{"compound": "Ba2AgFeO4", "space_group": "P4/mmm", "method": "r2SCAN", "max. atomic moment [Bohr magnetons]": 3.77, "volume magnetization μ0M [T]": 0.00, "energy change from FM to the most stable non-FM ordering [meV per magnetic atom]": -220.6}
{"compound": "HgInAlTe4", "space_group": "I-4", "method": "HSE06", "calculated VBM–CBM gap [eV]": 1.76}
{"compound": "Pb2Fe2O5", "space_group": "P4mm", "method": "r2SCAN+U", "calculated VBM–CBM gap [eV]": 1.76}
{"compound": "RbFeF3", "space_group": "I4/mcm", "method": "HSE06", "calculated direct band gap [eV]": 4.21}
{"compound": "Li2HgO2", "space_group": "I4/mmm", "method": "r2SCAN", "shear modulus of elasticity [GPa]": 22, "tensile modulus [GPa]": 59}
{"compound": "GdAgTl", "space_group": "P6_3/mmc", "method": "PBE", "net spin moment [μB/atom]": 2.43}
{"compound": "Rb2TaOF5", "space_group": "I4", "method": "r2SCAN", "r2SCAN high-frequency relative permittivity": 2.12}
{"compound": "Ga2SiBr6", "space_group": "P-1", "method": "r2SCAN+D4", "formation enthalpy [eV/atom]": -0.76}
{"compound": "Li2Ba3Cd2S6", "space_group": "R-3m", "method": "r2SCAN+rVV10", "theoretical density [g/cm³]": 4.14, "formation energy with respect to competing phases [meV/atom]": 84, "atomisation energy per atom [eV/atom]": 4.05}
{"compound": "Rb2AgMoF6", "space_group": "Fm-3m", "method": "r2SCAN+U", "V/N [A^3/atom]": 17.5}
{"compound": "TbPd3In2", "space_group": "P-3m1", "method": "PBE", "incompressibility [GPa]": 105}
{"compound": "NaNdS2", "space_group": "R-3m", "method": "HSE06", "remark": "4f levels left out", "calculated direct band gap [eV]": 3.61}